Task: estimate the HSE result for Ti4N3 in I4/mmm (remark: doubtful: it includes the strain energy of another functional's geometry).
Answer: formation energy -1.65 eV/atom

Q: What does GAM give for PtPd2Ge4 in R-3m (remark: doubtful: it includes the strain energy of another functional's geometry)?
A: The formation energy is -0.17 eV/atom.

Task: estimate the PET-OMAD-S (machine-learned potential) result for BaZnIn4 in Cmcm.
Answer: formation energy -0.29 eV/atom

Q: What does r2SCAN+SOC give for Zr2WSi2 in P4/mbm?
A: The formation energy is -0.78 eV/atom.

Task: estimate the r2SCAN+SOC result for Y5Pd4Ga in P4/mmm (remark: doubtful: it includes the strain energy of another functional's geometry).
Answer: formation energy -0.87 eV/atom

Task: estimate the DFT-LDA result for CdHg3S2Se2 in Amm2 (remark: doubtful: it includes the strain energy of another functional's geometry).
Answer: formation energy -0.28 eV/atom

Task: estimate the optB86b-vdW result for CaNiAgGe in P4/nmm (remark: doubtful: it includes the strain energy of another functional's geometry).
Answer: formation energy -0.37 eV/atom

Task: estimate the HSE result for Hf2IrPd in Cmcm (remark: doubtful: it includes the strain energy of another functional's geometry).
Answer: formation energy -0.96 eV/atom